First-principles data

- orthorhombic Sr3TaF11 (space group Cmcm): r2SCAN+rVV10 density 5.80 g/cm³, cohesive energy 5.59 eV/atom
- GaVO4 (space group I-4): DFT (r2SCAN) net magnetic moment 0.00 μB per atom
- orthorhombic ErZn2 (space group Imma): DFT (r2SCAN) volume 19.1 Å³ per atom
- monoclinic EuMg3(BF4)8 (space group C2/m): r2SCAN+rVV10 bulk modulus 19 GPa
- Ag4TiSiS6 (space group P3): DFT (r2SCAN) shear modulus 23 GPa, Young's modulus 63 GPa
- CsHf5Ta2N8 (space group P-6m2): DFT (r2SCAN) formation energy -1.52 eV per atom
- tetragonal Li3BiSn2O8 (space group P4_32_12): DFT (r2SCAN) bulk modulus 79 GPa
- Sr2CePtO6 (space group P21/c): r2SCAN+U formation energy -2.68 eV per atom